Simulation summary

r2SCAN+rVV10 run on HF adsorbate on bixbyite Y2O3(111) bearing 9.3 F per nm² from fluorination, molecular adsorption, coverage 0.52 nm⁻² (remark: one of several forms of this termination; at best metastable, as a reacted form is lower in r2SCAN+rVV10) finished: surface deformation energy = 0.22 eV, distortion energy of the adsorbate, E_dist,ads = 0.13 eV, interaction energy between the distorted adsorbate and distorted surface = -1.24 eV, non-local van der Waals contribution to the adsorption energy = -0.08 eV, ZPE change on adsorption = 0.08 eV, top harmonic vibrational wavenumber of the adsorbate = 2718 1/cm
r2SCAN+rVV10 run on benzaldehyde adsorbed on hydroxylated monoclinic ZrO2(-111), with 4.5 bridging OH per nm², molecular adsorption, coverage 0.75 nm⁻² (remark: a bond of the surface opens) finished: surface deformation energy = 1.27 eV, distortion energy of the adsorbate, E_dist,ads = 1.45 eV, interaction energy between the distorted adsorbate and distorted surface = -4.14 eV, non-local van der Waals contribution to the adsorption energy = -0.53 eV
r2SCAN+rVV10 run on SiH3(NiPr2) adsorbed on bare Ir(111), coverage 0.98 per nm², intact (remark: at best metastable, as a reacted form is lower in r2SCAN+rVV10) finished: surface deformation energy = 0.00 eV, distortion energy of the adsorbate, E_dist,ads = 0.02 eV, interaction energy between the distorted adsorbate and distorted surface = -0.95 eV, non-local van der Waals contribution to the adsorption energy = -0.68 eV
r2SCAN+rVV10 run on InMe3 adsorbed on Si(100)-(2×1), with one F on each dimer atom, molecular adsorption, coverage 0.85 nm⁻² (remark: at best metastable, as a reacted form is lower in r2SCAN+rVV10) finished: surface deformation energy = 0.14 eV, distortion energy of the adsorbate, E_dist,ads = 0.02 eV, interaction energy between the distorted adsorbate and distorted surface = -0.69 eV, non-local van der Waals contribution to the adsorption energy = -0.37 eV